Calculated properties

When FeCoPt2 (space group Cmmm) is calculated with MACE-MPA-0 (machine-learned potential), the heat of formation is -0.16 eV atom⁻¹.
We ran HSE06@PBE on a 2D slab of Bi2Sb2Se3Te3 (space group Cm) (1-layer slab) (remark: doubtful) and found that its E_vac − E_VBM is 5.79 eV.
When Pt incorporated on the Pd sublattice in PdPb2 (space group I4/mcm) (site fraction 1/8) is calculated with PBE, the N(E) within ~0.4 eV of E_F is 0.478 states/eV per atom.
We ran PBE+D3(BJ) on Mo3ReS4Te4 (space group Pm) and found that its unit-cell edge length a is 5.722 Å, its unit-cell parameter b is 3.284 Å, its length of lattice vector c is 13.02 Å, its ρ is 7.559 g/cm³, its average distance from each atom to its closest neighbor is 2.496 Å and its conventional unit cell angle β is 91.66 deg.
When the (11-20) surface plane of Ga3P2As (space group P3m1) (t_film = 5.8 Å) is calculated with LDA, the CBM depth below vacuum is 5.21 eV.
When a neutral vacant Cd site in ordered CdSe0.75S0.25 (space group P-43m) (supercell of 32 atoms) is calculated with RPBE (remark: doubtful: the moment doesn't fit the electron count, so bands are partly filled on this k-mesh), the net spin magnetisation per cell is 0.877 Bohr magnetons and the highest spin magnetic moment among all atomic sites is 0.175 Bohr magnetons.
We ran PBE on the (0001) surface plane of rhombohedral indium sesquioxide (t_film = 9.7 Å) and found that its E_vac − E_VBM is 6.57 eV. In experiments on In2O3 (Ia-3), the ionisation energy is 8.15 eV.
When Cl substituting for S (site 1 of 2) in Ga2SeS (space group R3m) (1 in 8) is calculated with r2SCAN+D3(BJ) (remark: doubtful: the moment doesn't fit the electron count, so bands are partly filled on this k-mesh), the calculated largest energy gap near the Fermi level is 0.334 eV and the calculated energy gap between occupied and unoccupied states is 0.000 eV.
We ran r2SCAN on the (010) surface plane of ordered Mg0.25Cd0.75O (space group Amm2) (t_film = 12.9 Å) and found that its average distance from each atom to its closest neighbor is 2.057 Å, its film thickness measured between the outermost atomic centers is 11.58 Å and its shortest nearest-neighbor distance is 1.948 Å.
We ran PET-OMAD-S (machine-learned potential) on MgCdSeS (space group Cm) and found that its mean atomic volume is 25.3 Å³/atom.
When Hf4Ni7Ge6 (space group Im-3m) is calculated with PBEsol, the N(E) within ~0.4 eV of E_F is 0.737 states/eV per atom.
We ran r2SCAN on Cd2Bi2S4IBr (space group Cm) and found that its hole effective mass (harmonic mean over directions) is 1.380 mₑ and its enthalpy of mixing ΔH_mix from the C2/m end members CdBiS2Br and CdBiS2I is -0.883 meV per atom.
When a neutral vacant Mo site (next to 6 S) in WMo2S4Se2 (space group P3m1) (36-atom supercell, referenced to the pure elements) is calculated with vdW-DF (remark: doubtful: it includes the strain energy of another functional's geometry), the ΔE_f is 6.01 eV.
We ran WC on CdHgZn2S4 (space group R3m) and found that its calculated largest energy gap near the Fermi level is 0.632 eV and its calculated energy gap between occupied and unoccupied states is 0.632 eV.
When the (10-10) surface of Be2Mn (space group P63/mmc) (10.7 Å film) is calculated with PBE (remark: doubtful), the N(E) within ~0.2 eV of E_F is 0.768 states/eV per atom.
We ran PW91 on zinc blende Si0.5Ge0.5 (remark: doubtful: it includes the strain energy of another functional's geometry) and found that its mixing energy relative to Si and Ge in the Fd-3m structure is 27.28 meV per atom.